We ran HSE on amorphous Ge10Sb10Si7Se73 (remark: a learned potential made the glass) and found that its computed bandgap energy with band tails omitted is 2.20 eV.